## Ag2RhCu (space group P4mm, No. 99), cell parameters taken from Ir2RhCu
TPSS results
D(E) averaged from about 0.2 eV below to about 0.2 eV above E_F: 0.919 states/eV per atom
average electron speed at the Fermi level: 3.294 10⁵ m/s

## As2SSe2 (space group R-3m), -3% biaxial strain in the (0001) plane
B1WC results
calculated smallest direct gap: 1.222 eV

## SrCaAuGa (space group R3m)
PBEsol results
D(E) averaged from about 0.2 eV below to about 0.2 eV above E_F: 0.731 states/eV per atom
average electron speed at the Fermi level: 4.060 10⁵ m/s
arithmetic mean of the Voigt and Reuss shear moduli: 12.91 GPa
Young's modulus (Voigt–Reuss–Hill average): 33.14 GPa
c11: 75.64 GPa
c12: 28.01 GPa

## Ni4AgSb (space group C2/m, No. 12)
r2SCAN+rVV10 results
volume: 12.9 Å³/atom

## Rb4Na2PAs (space group P-6m2, No. 187)
r2SCANh results
calculated bandgap energy: 0.96 eV

## HfAlSi (space group Fdd2)
HSE06 results
bulk modulus B_0: 124 GPa

## TaNbSi4 (space group Cm, No. 8)
PBEsol results
remark: without LO-TO splitting
highest-frequency Γ mode without LO–TO splitting: 393 1/cm

## Mg2ZnC3N6 (space group C2/m), at 16 GPa
PET-MAD-S 1.6 (machine-learned potential) results
frequency of the lowest Γ-point optical mode (negative values denote imaginary frequencies): 152.3 1/cm

## BaCoNiSb2 (space group I-4m2, No. 119)
r2SCAN results
volume: 23.5 Å³/atom

## Zn2LaSi2 (space group P4/mmm, No. 123)
HSE06 results
D(E) averaged from about 0.2 eV below to about 0.2 eV above E_F: 0.262 states/eV per atom

## GaAlPSb (space group Pmm2, No. 25)
r2SCAN results
directionally averaged hole effective mass (harmonic mean): 0.197 m_0

## Ti3TaN (space group Pm-3m, No. 221)
LDA+U results
D(E) averaged from about 0.2 eV below to about 0.2 eV above E_F: 0.550 states/eV per atom